Pt₄Cu₂InGa in #139 was studied in OFR2, where its density of states within about 0.2 eV of the Fermi level equals 0.231 states/eV per atom.
Within DFT (PBEsol), HfTaNbN3 in P3m1 is found to have a density of states within about 0.2 eV of the Fermi level of 0.390 states/eV per atom.
Within DFT (PBEsol), NbMo₃CN₃ in #156 is found to have a density of states within about 0.2 eV of the Fermi level of 0.334 states/eV per atom.
K₂AlF₆ in #164 (at 10 GPa) was studied in WC, where its density of states within about 0.2 eV of the Fermi level equals 1.270 states/eV per atom.
Within AM05, Co₂NbGe₂ in #127 (remark: doubtful) is found to have a density of states within about 0.2 eV of the Fermi level of 0.812 states/eV per atom.
Within rSCAN, Cr3C2 in P4/mbm (+0.5% biaxial strain in the (110) plane) is found to have a density of states within about 0.2 eV of the Fermi level of 0.881 states/eV per atom.
FeS (iron(II) sulfide) in #187 (at 6 GPa) was studied in HSE06 hybrid DFT (remark: not the ground state), where its density of states within about 0.2 eV of the Fermi level equals 0.235 states/eV per atom, its spin polarisation near the Fermi level equals 10.35 % and its largest spin moment on one atom equals 3.432 μB. Experimentally, FeS (hexagonal) at ambient pressure has an ordered moment of 4 μB (for Fe, neutron diffraction).
NiAu₂ in #65 was studied in DFT-LDA, where its density of states within about 0.2 eV of the Fermi level equals 1.099 states/eV per atom.
Within DFT (PBEsol), Hf₂MnCo₃ in #166 is found to have a density of states within about 0.2 eV of the Fermi level of 1.137 states/eV per atom, a spin polarisation near the Fermi level of 8.10 %, a shear modulus (Hill average) of 92.85 GPa, a Young's modulus (Hill average) of 240.6 GPa, an elastic constant C11 of 330.0 GPa and an elastic constant C12 of 107.1 GPa.
Within TASK, BaPd₂Ga in #166 (-1.5% isotropic strain within the (0001) plane) is found to have a density of states within about 0.2 eV of the Fermi level of 0.419 states/eV per atom and a mean Fermi velocity of 5.819 10⁵ m/s.
TiMoPd₄ in #12 was studied in r2SCAN+SOC, where its density of states within about 0.2 eV of the Fermi level equals 0.649 states/eV per atom.
TaMoSi₃C₅ in #156 was studied in r2SCAN+rVV10 (remark: doubtful: the average over energy may be far from the value at the Fermi level itself, and can even change the other way), where its density of states within about 0.2 eV of the Fermi level equals 0.296 states/eV per atom.
Within SOGGA, MnCoSi₂ in #4 is found to have a density of states within about 0.2 eV of the Fermi level of 0.768 states/eV per atom.
Pt₃SSe₂Te₃ in #156 was studied in HSEsol, where its density of states within about 0.2 eV of the Fermi level equals 0.194 states/eV per atom.
Within HSE06 hybrid DFT, Mo2AlCo5 in Amm2 is found to have a density of states within about 0.2 eV of the Fermi level of 0.363 states/eV per atom, a spin polarisation near the Fermi level of 5.68 % and a largest spin moment on one atom of 1.961 μB.
Within DFT-LDA, Cu₂MnGeS₂Te₂ in #5 is found to have a density of states within about 0.2 eV of the Fermi level of 0.149 states/eV per atom, a spin polarisation near the Fermi level of 10.01 % and a largest spin moment on one atom of 4.385 μB.
V4Ga2GeC in P-3m1 was studied in rMS-RPBEl, where its density of states within about 0.2 eV of the Fermi level equals 0.790 states/eV per atom.
Within HSE06 hybrid DFT, Li₈Ge in #139 is found to have a density of states within about 0.2 eV of the Fermi level of 0.251 states/eV per atom.
Within DFT (PBEsol), Rh₄NiCu in #156 (-2.4% [0001] uniaxial strain) is found to have a density of states within about 0.2 eV of the Fermi level of 1.509 states/eV per atom, a spin polarisation near the Fermi level of -2.29 %, a largest spin moment on one atom of 0.667 μB, an energy relative to the unstrained cell of 7.244 meV/atom and a uniaxial stress, positive in tension of -7.486 GPa.
Within AM05, Y2Mn2Ga2B in C2/m (+1% biaxial strain in the (100) plane) is found to have a density of states within about 0.2 eV of the Fermi level of 0.662 states/eV per atom.
Ir₂AlB in #63 was studied in MS1, where its density of states within about 0.2 eV of the Fermi level equals 0.256 states/eV per atom.
Within vdW-DF2, LaIrPtSi₂ in #129 is found to have a density of states within about 0.2 eV of the Fermi level of 0.392 states/eV per atom.
Within vdW-DF-cx, Pt₃CuAl₄ in #47 is found to have a density of states within about 0.2 eV of the Fermi level of 0.281 states/eV per atom.
AuIn₂ in #225 (+3% isotropic strain within the (110) plane) was studied in TM, where its density of states within about 0.2 eV of the Fermi level equals 0.351 states/eV per atom, its mean Fermi velocity equals 11.21 10⁵ m/s, its energy relative to the unstrained cell equals 11.58 meV/atom and its mean in-plane stress, positive in tension equals 2.742 GPa.